Calculated properties

Compound  Method  Remark  Result
reaction Ir(Cp)* → Ir* + (Cp)* on Ir(111)  rev-vdW-DF2  this method missed its lab check; DFT didn't follow the whole path  activation energy from the adsorbed reactant 1.16 eV
Al(CH$_{3}$CH(CH$_{2}$)CH$_{3}$)2F* → Al(CH$_{3}$CH(CH$_{2}$)CH$_{3}$)F* + CH$_{3}$CH(CH$_{2}$)CH$_{3}$* on the Al-terminated Al$_{3}$Ti(110) surface  RPBE//rev-vdW-DF2  -  activation energy from the adsorbed reactant 0.25 eV; E$_{a}$,app (from the gas-phase reactant) 0.05 eV
the reaction Ru(CH3)Cp(CO)* → Ru(CH3)(Cp)* + CO* on Ru(0001)  r2SCAN+rVV10//rev-vdW-DF2  the same calculation in rev-vdW-DF2 missed its lab check  activation energy from the adsorbed reactant 0.24 eV
the reaction SiF2N(CH3)2* → SiFN(CH3)2* + F* on Si-terminated NiSi2(111)  RPBE//rev-vdW-DF2  -  activation energy from the adsorbed reactant 0.78 eV